Computed values

According to ωB97M-V/SMD//B3LYP-D4, the first transition state in the aqueous cleavage of the Si-O bond of Si(CH3)2-O in the ring Si(CH3)2O(SiH2O)2 (a cluster model of a low-k organosilicate) by OH⁻ (3 further explicit waters, etchant at 1 mol/L, associative path; at this point: Si-O forms) has a Si-O Wiberg bond order (bond to the leaving group) of 0.63, a charge of the central Si in Knizia's intrinsic atomic orbital scheme of 1.68 e, an IAO charge q(O) of the leaving atom of -1.02 e and a Si-O WBO (bond being formed) of 0.14.
According to ωB97M-V/SMD//B3LYP-D4, the third transition state in the aqueous cleavage of the Si-O bond of Si(OSiH3)F2-OSiH3 (a cluster model of SiO2) by water (helped by H2PO4⁻) (3 further explicit waters, etchant at 1 mol/L, associative path; at this point: H transfer) has a Si-O Wiberg bond order (bond to the leaving group) of 0.45, a charge of the central Si in Knizia's intrinsic atomic orbital scheme of 1.96 e and an IAO charge q(O) of the leaving atom of -0.91 e.
According to ωB97M-V/SMD//B3LYP-D4, SiF3-OH(aq) (before any attack on the bond shown by the dash) has a Si-O Wiberg bond order (bond to the leaving group) of 0.82, a charge of the central Si in Knizia's intrinsic atomic orbital scheme of 2.16 e, an IAO charge q(O) of the leaving atom of -0.90 e, a highest occupied MO energy of -13.021 eV and a lowest virtual orbital energy ε_L (possibly a diffuse state) of 0.587 eV.
At the ωB97M-V/SMD//B3LYP-D4 level, the first intermediate in the aqueous cleavage of the Si-O bond of Si(C3H7)(OH)2-OSiH3 (a cluster model of a low-k film or a silane's monolayer) by HF (3 further explicit waters, etchant at 1 mol/L, associative path; at this point: adduct) shows a Si-O Wiberg bond order (bond to the leaving group) of 0.46, a charge of the central Si in Knizia's intrinsic atomic orbital scheme of 1.80 e, an IAO charge q(O) of the leaving atom of -0.98 e and a Wiberg bond index of the newly formed Si–F bond of 0.46.
At the ωB97M-V/SMD//B3LYP-D4 level, the first intermediate in the aqueous cleavage of the Si-O bond of Si(OH)2-O in the ring Si(OH)2O(Si(OH)2O)3 (a cluster model of SiO2) by water (3 further explicit waters, in pure water, associative path; at this point: adduct) shows a Si-O Wiberg bond order (bond to the leaving group) of 0.58, a charge of the central Si in Knizia's intrinsic atomic orbital scheme of 1.89 e and an IAO charge q(O) of the leaving atom of -1.03 e.
According to ωB97M-V/SMD//B3LYP-D4, the first transition state in the aqueous cleavage of the Si-O bond of Si(OSiH3)2F-OSiH3 (a cluster model of SiO2) by HO2⁻ (keeping its O-O bond) (3 further explicit waters, etchant at 1 mol/L, associative path; at this point: Si-O forms) has a Si-O Wiberg bond order (bond to the leaving group) of 0.73, a charge of the central Si in Knizia's intrinsic atomic orbital scheme of 1.97 e, an IAO charge q(O) of the leaving atom of -1.01 e and a Si-O WBO (bond being formed) of 0.13.
At the ωB97M-V/SMD//B3LYP-D4 level, the first intermediate in the aqueous cleavage of the Si-O bond of Si(OH)F2-OH by HF (3 further explicit waters, etchant at 1 mol/L, associative path; at this point: adduct) shows a Si-O Wiberg bond order (bond to the leaving group) of 0.66, a charge of the central Si in Knizia's intrinsic atomic orbital scheme of 2.01 e and an IAO charge q(O) of the leaving atom of -0.87 e.
According to ωB97M-V/SMD//B3LYP-D4, the second transition state in the aqueous cleavage of the Si-O bond of SiF3-OB(OH)3⁻ (a cluster model of borosilicate glass) by water (3 further explicit waters, in pure water, associative path; at this point: H transfer) has a Si-O Wiberg bond order (bond to the leaving group) of 0.75, a charge of the central Si in Knizia's intrinsic atomic orbital scheme of 2.01 e and an IAO charge q(O) of the leaving atom of -0.92 e.
At the ωB97M-V/SMD//B3LYP-D4 level, the first transition state in the aqueous cleavage of the Si-O bond of Si(OH)2-O in the ring Si(OH)2O(SiH2O)4 (a cluster model of SiO2) by acid hydrolysis with H3O⁺ (3 further explicit waters, etchant at 1 mol/L, associative path; at this point: Si-O forms) shows a Si-O Wiberg bond order (bond to the leaving group) of 0.65, a charge of the central Si in Knizia's intrinsic atomic orbital scheme of 1.91 e, an IAO charge q(O) of the leaving atom of -1.02 e and a Si-O WBO (bond being formed) of 0.23.
At the ωB97M-V/SMD//B3LYP-D4 level, the third transition state in the aqueous cleavage of the Si-O bond of Si(OSiH3)2(OH)-OSiH3 (a cluster model of SiO2) by HF with HCl (3 further explicit waters, etchant at 1 mol/L, its parts already together, associative path; at this point: H transfer) (remark: a structure keeps a stray imaginary mode) shows a Si-O Wiberg bond order (bond to the leaving group) of 0.41, a charge of the central Si in Knizia's intrinsic atomic orbital scheme of 1.93 e and an IAO charge q(O) of the leaving atom of -0.85 e.
According to ωB97M-V/SMD//B3LYP-D4, the fifth transition state in the aqueous cleavage of the Si-O bond of SiF3-OSiH3 (a cluster model of SiO2) by water (helped by NH3) (3 further explicit waters, etchant at 1 mol/L, associative path; at this point: Si-O breaks) has a Si-O Wiberg bond order (bond to the leaving group) of 0.13, a charge of the central Si in Knizia's intrinsic atomic orbital scheme of 1.97 e and an IAO charge q(O) of the leaving atom of -0.89 e.
According to ωB97M-V/SMD//B3LYP-D4, the second transition state in the aqueous cleavage of the Si-O bond of Si(OH)2F-OH by H3PO4 (3 further explicit waters, etchant at 1 mol/L, associative path; at this point: H transfer) has a Si-O Wiberg bond order (bond to the leaving group) of 0.61, a charge of the central Si in Knizia's intrinsic atomic orbital scheme of 1.94 e and an IAO charge q(O) of the leaving atom of -0.80 e.
At the ωB97M-V/SMD//B3LYP-D4 level, the fourth transition state in the aqueous cleavage of the Si-O bond of Si(OH)F2-OSiH3 (a cluster model of SiO2) by F⁻ (6 further explicit waters, etchant at 1 mol/L, associative path; at this point: H transfer) shows a Si-O Wiberg bond order (bond to the leaving group) of 0.42, a charge of the central Si in Knizia's intrinsic atomic orbital scheme of 1.92 e and an IAO charge q(O) of the leaving atom of -0.91 e.
At the ωB97M-V/SMD//B3LYP-D4 level, the first transition state in the aqueous cleavage of the Si-O bond of Si(OSiH3)2(OH)-OSiH3 (a cluster model of SiO2) by water (helped by F⁻) (3 further explicit waters, etchant at 1 mol/L, associative path; at this point: Si-O forms) shows a Si-O Wiberg bond order (bond to the leaving group) of 0.61, a charge of the central Si in Knizia's intrinsic atomic orbital scheme of 1.88 e, an IAO charge q(O) of the leaving atom of -1.02 e and a Si-O WBO (bond being formed) of 0.22.
At the ωB97M-V/SMD//B3LYP-D4 level, the first transition state in the aqueous cleavage of the Si-O bond of Si(OH)3-OB(OH)2 (a cluster model of borosilicate glass) by F⁻ (3 further explicit waters, etchant at 1 mol/L, associative path; at this point: Si-F forms) shows a Si-O Wiberg bond order (bond to the leaving group) of 0.67, a charge of the central Si in Knizia's intrinsic atomic orbital scheme of 1.92 e, an IAO charge q(O) of the leaving atom of -0.88 e and a Si-F WBO (bond being formed) of 0.24.
At the ωB97M-V/SMD//B3LYP-D4 level, TS2 (aqueous Si–O cleavage by NH2O⁻, Si(OSiH3)2F-OSiH3 cluster model of SiO2) (3 further explicit waters, etchant at 1 mol/L, associative path; at this point: Si-O forms) shows a Si-O Wiberg bond order (bond to the leaving group) of 0.59, a charge of the central Si in Knizia's intrinsic atomic orbital scheme of 1.86 e, an IAO charge q(O) of the leaving atom of -1.02 e and a Si-O WBO (bond being formed) of 0.09.
At the ωB97M-V/SMD//B3LYP-D4 level, the first intermediate in the aqueous cleavage of the Si-O bond of Si(NHSiH3)2(OH)-OSiH3 (a cluster model of silicon oxynitride) by H3PO4 (3 further explicit waters, etchant at 1 mol/L, associative path; at this point: adduct) shows a Si-O Wiberg bond order (bond to the leaving group) of 0.63, a charge of the central Si in Knizia's intrinsic atomic orbital scheme of 1.79 e and an IAO charge q(O) of the leaving atom of -1.00 e.
According to ωB97M-V/SMD//B3LYP-D4, TS2 (aqueous Si–O cleavage by HF2⁻, Si(OH)3-OSiH3 cluster model of SiO2) (1 further explicit water, etchant at 1 mol/L, associative path; at this point: Si-O breaks and H transfer) has a Si-O Wiberg bond order (bond to the leaving group) of 0.27, a charge of the central Si in Knizia's intrinsic atomic orbital scheme of 1.94 e and an IAO charge q(O) of the leaving atom of -0.89 e.
At the ωB97M-V/SMD//B3LYP-D4 level, the intermediate in the aqueous cleavage of the Si-O bond of Si(CH2NH2)(OH)2-OSiH3 (a cluster model of a low-k film or a silane's monolayer) by acid hydrolysis with H3O⁺ (3 further explicit waters, etchant at 1 mol/L, associative path; at this point: adduct) shows a Si-O Wiberg bond order (bond to the leaving group) of 0.53, a charge of the central Si in Knizia's intrinsic atomic orbital scheme of 1.78 e and an IAO charge q(O) of the leaving atom of -1.04 e.
At the ωB97M-V/SMD//B3LYP-D4 level, the first intermediate in the aqueous cleavage of the Si-O bond of Si(OH)2F-OSi(OH)3 (a cluster model of SiO2) by HF with HCl (3 further explicit waters, etchant at 1 mol/L, its parts already together, associative path; at this point: adduct) shows a Si-O Wiberg bond order (bond to the leaving group) of 0.65, a charge of the central Si in Knizia's intrinsic atomic orbital scheme of 1.96 e and an IAO charge q(O) of the leaving atom of -1.02 e.
According to ωB97M-V/SMD//B3LYP-D4, the first transition state in the aqueous cleavage of the Si-O bond of Si(OH)3-OH by HF2⁻ (1 further explicit water, etchant at 1 mol/L, associative path; at this point: Si-F forms) has a Si-O Wiberg bond order (bond to the leaving group) of 0.63, a charge of the central Si in Knizia's intrinsic atomic orbital scheme of 1.91 e, an IAO charge q(O) of the leaving atom of -0.91 e and a Si-F WBO (bond being formed) of 0.25.
According to ωB97M-V/SMD//B3LYP-D4, the first intermediate in the aqueous cleavage of the Si-O bond of Si(OPO(OH)2)(OSiH3)2-OSiH3 (a cluster model of SiO2) by H3PO4 (3 further explicit waters, etchant at 1 mol/L, associative path; at this point: adduct) has a Si-O Wiberg bond order (bond to the leaving group) of 0.68, a charge of the central Si in Knizia's intrinsic atomic orbital scheme of 1.86 e and an IAO charge q(O) of the leaving atom of -1.01 e.
According to ωB97M-V/SMD//B3LYP-D4, the second transition state in the aqueous cleavage of the Si-O bond of Si(OSi(OH)3)2(OH)-OSi(OH)3 (a cluster model of SiO2) by OH⁻ (3 further explicit waters, etchant at 1 mol/L, associative path; at this point: H transfer) has a Si-O Wiberg bond order (bond to the leaving group) of 0.53, a charge of the central Si in Knizia's intrinsic atomic orbital scheme of 1.88 e and an IAO charge q(O) of the leaving atom of -1.02 e.
At the ωB97M-V/SMD//B3LYP-D4 level, the first intermediate in the aqueous cleavage of the Si-O bond of SiF2-O in the ring SiF2O(SiH2O)3 (a cluster model of SiO2) by F⁻ (3 further explicit waters, etchant at 1 mol/L, associative path; at this point: adduct) shows a Si-O Wiberg bond order (bond to the leaving group) of 0.66, a charge of the central Si in Knizia's intrinsic atomic orbital scheme of 1.99 e and an IAO charge q(O) of the leaving atom of -1.01 e.